Computed values

## L12 TiPd3 in Pm-3m, -0.8% uniaxial strain along [001]
DFT-r2SCAN results
(ρλ)_c: 31.05 10⁻¹⁶ Ω m²
strain energy: 0.508 meV atom⁻¹
σ_uniaxial (tensile > 0): -1.362 GPa

## TaNb2CN2 in P3m1, no. 156
DFT-r2SCAN results
(ρλ)_c: 59.35 10⁻¹⁶ Ω m²

## hexagonal WC in P-6m2
DFT-PBE results
(ρλ)_c: 30.08 10⁻¹⁶ Ω m²

## HfNb2N3 in I4/mmm, no. 139
DFT-r2SCAN results
(ρλ)_c: 261.9 10⁻¹⁶ Ω m²